Calculated properties

[HSE06 on r2SCAN geometries] amorphous mixed oxide of indium, gallium and zinc in the atomic proportions 2:1:1, O atom (bonded to 3 In and 1 Ga; 3.62 Å from the defect) at an O vacancy with one H 2.1 Å away (charge -1; as H on metal; the missing O was bonded to 2 In and 1 Ga; the metals nearest to the vacant site are Ga at 1.5 Å, In at 1.7 Å, In at 2.3 Å, Ga at 3.8 Å and In at 3.9 Å) (remark: such values missed their lab check; a learned potential made the glass; metals trap two of the electrons, and in HSE06 such forms are almost never as stable as charge +1): ¹⁷O QCC (C_Q) = 3.09 MHz
[HSE06 on r2SCAN geometries] amorphous mixed oxide of indium, gallium and zinc in the atomic proportions 1:1:2, O atom (bonded to 3 In; 2.72 Å from the defect) at interstitial H (charge -1; as H on metal; nearest metals Zn at 1.7 Å, Zn at 1.8 Å, Zn at 2.8 Å, Zn at 3.0 Å and In at 3.0 Å) (remark: such values missed their lab check; a learned potential made the glass; usually not the lowest form at this charge): ¹⁷O QCC (C_Q) = 5.12 MHz
[HSE06 on r2SCAN geometries] amorphous InGaZnO4 (cooled at 3 K/ps), O atom (bonded to 2 In, 1 Ga and 1 Zn; to 1 In, 1 Ga and 1 Zn without the defect; 3.32 Å from the defect) at an O vacancy with one H 3.6 Å away (charge -1; as H on metal; the missing O was bonded to 2 In and 1 Zn; the metals nearest to the vacant site are Zn at 1.4 Å, Ga at 1.5 Å, In at 2.4 Å, Zn at 2.9 Å and Zn at 3.5 Å) (remark: such values missed their lab check; a learned potential made the glass; metals trap two of the electrons, and in HSE06 such forms are almost never as stable as charge +1; the sign means little, as η is near 1): ¹⁷O QCC (C_Q) = 2.33 MHz
[r2SCAN] amorphous In-Ga-Zn oxide (In:Ga:Zn = 2:1:3), O atom (bonded to 3 Zn; to 4 Zn without the defect; 3.65 Å from the defect) at an O vacancy (charge +2; the missing O was bonded to 1 In, 1 Ga and 2 Zn; nearest metals Zn at 2.2 Å, Ga at 2.3 Å, Zn at 2.4 Å, In at 2.6 Å and Zn at 3.4 Å) (remark: such values missed their lab check; a learned potential made the glass): ¹⁷O QCC (C_Q) = 2.03 MHz, EFG tensor asymmetry = 0.63
[r2SCAN] amorphous GaZnO_x (Ga/Zn = 1/5), O atom (bonded to 2 Ga and 1 Zn at 1.82 to 2.00 Å), pristine, quenched model 7 (remark: such values missed their lab check; a learned potential made the glass): ¹⁷O QCC (C_Q) = 4.75 MHz, EFG tensor asymmetry = 0.65
[LAK on r2SCAN geometries] amorphous In-Ga oxide (In:Ga = 2:1), O atom (bonded to 1 In and 2 Ga; 2.68 Å from the defect) at an O vacancy (charge 0; the missing O was bonded to 1 In and 2 Ga; nearest metals Ga at 1.5 Å, In at 2.1 Å, Ga at 2.1 Å, In at 3.0 Å and In at 3.5 Å) (remark: such values missed their lab check; a learned potential made the glass): ¹⁷O QCC (C_Q) = 5.56 MHz
[r2SCAN] amorphous InZnO_x (In/Zn = 5/1), O atom (bonded to 4 In; 2.89 Å from the defect) at interstitial H (charge -1; as H on metal; nearest metals In at 1.7 Å, In at 2.5 Å, In at 3.1 Å, In at 3.3 Å and In at 3.4 Å) (remark: such values missed their lab check; a learned potential made the glass; usually not the lowest form at this charge; includes a lasting rearrangement of the glass): ¹⁷O QCC (C_Q) = 3.62 MHz, EFG tensor asymmetry = 0.32
[HSE06 on r2SCAN geometries] amorphous mixed oxide of indium, gallium and zinc in the atomic proportions 1:3:2, O atom (bonded to 3 Ga; 2.71 Å from the defect) at an O vacancy with one H 3.9 Å away (charge -1; as H on metal; the missing O was bonded to 2 Ga and 1 Zn; the metals nearest to the vacant site are Zn at 1.2 Å, Ga at 1.8 Å, Ga at 2.2 Å, Zn at 3.1 Å and Zn at 3.6 Å) (remark: such values missed their lab check; a learned potential made the glass; metals trap two of the electrons, and in HSE06 such forms are almost never as stable as charge +1; includes a lasting rearrangement of the glass): ¹⁷O QCC (C_Q) = 5.79 MHz
[LAK on r2SCAN geometries] amorphous InGaO_x (In/Ga = 1/5), O atom (bonded to 1 In and 2 Ga; 3.01 Å from the defect) at an O vacancy (charge 0; the missing O was bonded to 1 In and 2 Ga; nearest metals Ga at 1.5 Å, Ga at 1.7 Å, In at 2.2 Å, Ga at 3.5 Å and Ga at 3.6 Å) (remark: such values missed their lab check; a learned potential made the glass): ¹⁷O QCC (C_Q) = 3.69 MHz
[LAK on r2SCAN geometries] amorphous InZnO_x (In/Zn = 1/3), O atom (bonded to 4 Zn; 3.97 Å from the defect) at interstitial H (charge +1; as a hydroxyl; nearest metals Zn at 2.3 Å, Zn at 2.4 Å, Zn at 2.5 Å, Zn at 2.8 Å and In at 3.3 Å) (remark: such values missed their lab check; a learned potential made the glass; includes a lasting rearrangement of the glass): ¹⁷O QCC (C_Q) = 2.32 MHz
[r2SCAN] amorphous mixed oxide of indium, gallium and zinc in the atomic proportions 1:2:1, O atom (bonded to 1 In and 2 Ga; 2.82 Å from the defect) at an O vacancy (charge +2; the missing O was bonded to 1 In, 1 Ga and 1 Zn; nearest metals Ga at 1.9 Å, Zn at 2.1 Å, In at 3.0 Å, In at 3.1 Å and In at 3.4 Å) (remark: such values missed their lab check; a learned potential made the glass; the structure isn't a minimum in HSE06; includes a lasting rearrangement of the glass): ¹⁷O QCC (C_Q) = 5.84 MHz, EFG tensor asymmetry = 0.50
[HSE06 on r2SCAN geometries] amorphous InZnO_x (In/Zn = 1/1), O atom (bonded to 3 In and 1 Zn; 3.89 Å from the defect) at an O vacancy holding one H (charge +1; as H on metal; the missing O was bonded to 1 In and 3 Zn; nearest metals Zn at 2.0 Å, In at 2.2 Å, Zn at 2.3 Å, In at 3.0 Å and Zn at 3.1 Å) (remark: such values missed their lab check; a learned potential made the glass; includes a lasting rearrangement of the glass): ¹⁷O QCC (C_Q) = -3.10 MHz
[r2SCAN] amorphous mixed oxide of indium, gallium and zinc in the atomic proportions 3:1:1, O atom (bonded to 4 In; 2.90 Å from the defect) at interstitial H (charge -1; as H on metal; nearest metals In at 1.8 Å, In at 2.3 Å, In at 2.7 Å, In at 3.0 Å and Ga at 3.2 Å) (remark: such values missed their lab check; a learned potential made the glass; usually not the lowest form at this charge): ¹⁷O QCC (C_Q) = 2.84 MHz, EFG tensor asymmetry = 0.53
[HSE06 on r2SCAN geometries] amorphous InZnO_x (In/Zn = 2/1), O atom (bonded to 2 In and 2 Zn; 3.12 Å from the defect) at an O vacancy (charge +2; the missing O was bonded to 3 In; nearest metals In at 2.3 Å, In at 2.7 Å, In at 2.8 Å, Zn at 2.9 Å and Zn at 3.0 Å) (remark: such values missed their lab check; a learned potential made the glass; includes a lasting rearrangement of the glass): ¹⁷O QCC (C_Q) = -1.64 MHz
[HSE06 on r2SCAN geometries] amorphous GaZnO_x (Ga/Zn = 1/2), O atom (bonded to 2 Ga and 1 Zn; 3.73 Å from the defect) at an O vacancy holding two H (charge 0; as two H on metals; the missing O was bonded to 4 Zn; nearest metals Zn at 1.6 Å, Zn at 1.8 Å, Zn at 2.3 Å, Zn at 2.6 Å and Zn at 3.4 Å) (remark: such values missed their lab check; a learned potential made the glass): ¹⁷O QCC (C_Q) = 4.98 MHz
[LAK on r2SCAN geometries] amorphous mixed oxide of indium, gallium and zinc in the atomic proportions 2:3:1, O atom (bonded to 1 In, 1 Ga and 1 Zn; 3.58 Å from the defect) at an O vacancy holding two H (charge +2; as one H on metal and a hydroxyl; the missing O was bonded to 1 In and 2 Ga; nearest metals Ga at 1.8 Å, In at 2.2 Å, Ga at 2.5 Å, Ga at 3.4 Å and Ga at 3.8 Å) (remark: such values missed their lab check; a learned potential made the glass): ¹⁷O QCC (C_Q) = 5.49 MHz